Computed values

In the lab, unstrained Ni3Fe (Cu3Au type (L1_2), Pm-3m) shows an ordered moment of 2.97 μB (for Fe, 298 K, neutron diffraction and magnetization).
Task: estimate the LDA result for L12 Ni3Fe in Pm-3m (-3% uniaxial strain along [110], other dimensions held).
Answer: density of states within about 0.2 eV of the Fermi level 0.845 states/eV per atom, mean Fermi velocity 2.601 10⁵ m/s, spin polarisation near the Fermi level -63.10 %, largest spin moment on one atom 2.673 μB, energy relative to the unstrained cell 13.87 meV/atom and uniaxial stress, positive in tension -14.92 GPa